First-principles data

(101̄1) TaCo₆Si₆ surface [P6/mmm, no. 191], film 10.9 angstroms in thickness by GGA-PBEsol => work function 5.05 eV
(110) CsCl-type ScPt surface, film 9.2 angstroms in thickness by r2SCAN+SOC => work function 3.69 eV
(100) ScZrTiAl surface [P4/nmm, no. 129], film 6.2 angstroms in thickness by GGA-PBEsol => work function 3.66 eV
epsilon-Ti2N [P42/mnm], (001) surface, 4.5 Å film by BLYP => work function 2.59 eV
(112̄0) Mg₆Pd₂Cu surface [P3̄m1, no. 164], film 6.9 angstroms in thickness by r2SCAN+SOC => work function 3.91 eV
Pt₂Al, (100) thin film, ~11 Å thick by HISS => work function 4.66 eV
(112̄0) PbTe surface [P6₃/mmc, no. 194], film 11.2 angstroms in thickness by GGA-PBEsol => work function 4.33 eV [experiment: PbTe (cubic, Fm-3m): work function = 5 eV (298 K)]
ZrSnSe4 [Pmn21], sheet, 1 layer by rVV10 => work function 6.02 eV
TiVC₂, (112̄0) thin film, thickness: approx. 7 Å, indexing: ordered cell, substitution: W for outermost V by GGA-PBEsol => work function 4.18 eV
(100) SrCo₂Ga₂ surface [I4/mmm, no. 139], film 4.1 angstroms in thickness by GGA-PBEsol => work function 3.45 eV
Ti3Nb2Ru5 [P4/mmm], (110) surface, 4.3 Å film by SOGGA => work function 4.35 eV
(110) Hf₂MnRh surface [P4/mmm, no. 123], film 11.2 angstroms in thickness by GGA-PBEsol => work function 4.26 eV